Compound  Space group  System  Theory  Result
Sr₂Ir(110) surface  Fm-3m, cubic  7.6 Å film  r2SCAN  mean distance to the closest neighbouring atom 3.051 Å; film thickness measured between the outermost atomic centers 5.157 Å; closest atom–atom distance 2.995 Å
gadolinium oxytelluride(101) surface  I4/mmm, tetragonal  11.2 Å film  PBEsol  mean distance to the closest neighbouring atom 2.397 Å; film thickness measured between the outermost atomic centers 9.534 Å; closest atom–atom distance 2.115 Å
Ca₉In₄(101) surface  I4/m, tetragonal  4.9 Å film  r2SCAN  mean distance to the closest neighbouring atom 3.248 Å; film thickness measured between the outermost atomic centers 3.476 Å; closest atom–atom distance 3.200 Å
MgSc₄Ag  -  (101)-oriented film, about 13 Å thick, with Y for the outermost Sc  PBEsol  mean distance to the closest neighbouring atom 3.056 Å; separation of the outermost nuclei along the surface normal 11.59 Å; distance from a substituted site to the nearest host atom in the film 3.117 Å